{"formula": "MnAu₉Cu₂ intermetallic", "sg": "No. 123", "xc": "DFT-PBEsol", "formation energy [eV per atom]": -0.01}
{"formula": "Ca₄ZnTe₅ (calcium zinc telluride)", "sg": "No. 166", "xc": "DFT-r2SCAN", "formation energy [eV per atom]": -1.54}
{"formula": "SnHg₃Se₂Te₂", "sg": "No. 35", "xc": "DFT (LDA)", "remark": "doubtful: it relaxed to a cell whose proportions differ from the given one's by over 8%", "formation energy [eV per atom]": -0.15}
{"formula": "PdCo₆ intermetallic", "sg": "No. 12", "xc": "r2SCAN-L", "remark": "doubtful: it includes the strain energy of another functional's geometry", "formation energy [eV per atom]": 0.07}
{"formula": "Co₃Ni₃Pd₂ intermetallic", "sg": "No. 47", "xc": "DFT-HSE06", "remark": "doubtful: it includes the strain energy of another functional's geometry", "formation energy [eV per atom]": -0.17}
{"formula": "AuMnS₂ (gold manganese sulfide)", "sg": "No. 13", "xc": "DFT-PBEsol", "formation energy [eV per atom]": -0.41}
{"formula": "Co₅PtAl₆ intermetallic", "sg": "No. 65", "xc": "DFT-PBEsol", "formation energy [eV per atom]": -0.67}
{"formula": "CsAgF₆ (cesium silver fluoride)", "sg": "No. 148", "xc": "DFT-PBEsol", "formation energy [eV per atom]": -1.40}
{"formula": "ordered Nb₃Al₀.₅Ga₀.₅", "sg": "No. 38", "xc": "BEEF-vdW", "remark": "doubtful: it includes the strain energy of another functional's geometry", "formation energy [eV per atom]": -0.20}
{"formula": "Cr3Si-type Mo₃Sn", "xc": "DFT-PBEsol", "formation energy [eV per atom]": 0.00}
{"formula": "VMoS₄ (vanadium molybdenum sulfide)", "sg": "No. 12", "xc": "r2SCAN+D3(BJ)", "formation energy [eV per atom]": -1.06}
{"formula": "Sc₂Zn₃Si (scandium zinc silicide)", "sg": "No. 69", "xc": "r2SCAN+SOC", "remark": "doubtful: it includes the strain energy of another functional's geometry", "formation energy [eV per atom]": -0.52}
{"formula": "CrPt₅As (chromium platinum arsenide)", "sg": "No. 123", "xc": "WC", "remark": "doubtful: it includes the strain energy of another functional's geometry", "formation energy [eV per atom]": -0.21}
{"formula": "AgCu2PTe4", "sg": "P1", "xc": "PET-OMat-S (machine-learned potential)", "formation energy [eV per atom]": 0.02}
{"formula": "Ca₂MnBr₆ (calcium manganese bromide)", "sg": "No. 148", "xc": "DFT (LDA)", "remark": "doubtful: it includes the strain energy of another functional's geometry", "formation energy [eV per atom]": -1.83}
{"formula": "CsRbPdC2", "sg": "P3m1", "xc": "DFT-PBEsol", "formation energy [eV per atom]": 0.07}
{"formula": "Pb₂CdNSb", "sg": "No. 123", "xc": "DFT-HSE06", "remark": "doubtful: it includes the strain energy of another functional's geometry", "formation energy [eV per atom]": 0.41}
{"formula": "ordered Zn₀.₅Cd₀.₅S₀.₇₅Se₀.₂₅", "sg": "No. 123", "xc": "DFT-r2SCAN", "formation energy [eV per atom]": -0.60}
{"formula": "NiPtGe₂ (nickel platinum germanide)", "sg": "No. 11", "xc": "DFT-PBEsol", "formation energy [eV per atom]": -0.32}
{"formula": "Sr₂Pt₃AuPb₄ intermetallic", "sg": "No. 115", "xc": "SCAN", "remark": "doubtful: it includes the strain energy of another functional's geometry", "formation energy [eV per atom]": -0.58}
{"formula": "LiNbIrAl", "sg": "P-43m", "xc": "SevenNet-0 (machine-learned potential)", "formation energy [eV per atom]": -0.38}
{"formula": "ordered WS₁.₅Se₀.₅", "sg": "No. 160", "case": "R3m site ordering, fraction of unlike pairs = 15%", "xc": "r2SCAN+D3(BJ)", "formation energy [eV per atom]": -0.89}
{"formula": "Ir₄AgCu intermetallic", "sg": "No. 38", "xc": "PET-OMat-S (machine-learned potential)", "formation energy [eV per atom]": 0.32}
{"formula": "Cu₂Ge (copper germanide)", "sg": "No. 129", "xc": "DFT-HSE06", "remark": "doubtful: it includes the strain energy of another functional's geometry", "formation energy [eV per atom]": 0.07}
{"formula": "HfZr4Zn", "sg": "P4/mmm", "xc": "LAK", "remark": "doubtful: it includes the strain energy of another functional's geometry", "formation energy [eV per atom]": -0.03}
{"formula": "ordered GaTe₀.₅S₀.₅", "sg": "No. 156", "case": "P3m1 site ordering, fraction of unlike pairs = 33%", "xc": "r2SCAN+D3(BJ)", "formation energy [eV per atom]": -0.54}
{"formula": "SrYF₅ (strontium yttrium fluoride)", "sg": "No. 123", "xc": "DFT (LDA)", "remark": "doubtful: it includes the strain energy of another functional's geometry", "formation energy [eV per atom]": -4.29}
{"formula": "Zr₃NbAl₂C₂ (zirconium niobium aluminum carbide)", "sg": "No. 156", "xc": "DFT-r2SCAN", "formation energy [eV per atom]": -0.73}
{"formula": "CsLi₂I₃ (cesium lithium iodide)", "sg": "No. 115", "xc": "r2SCAN+SOC", "formation energy [eV per atom]": -1.62}
{"formula": "Al₅N₂PAs₂", "sg": "No. 160", "xc": "DFT-PBEsol", "formation energy [eV per atom]": -0.51}
{"formula": "C₇H₈N₄Te", "sg": "No. 4", "xc": "HSE06+D3(BJ)", "formation energy [eV per atom]": 0.02}
{"formula": "NbVRu3Si2", "sg": "R3m", "xc": "DFT-r2SCAN", "formation energy [eV per atom]": -0.63}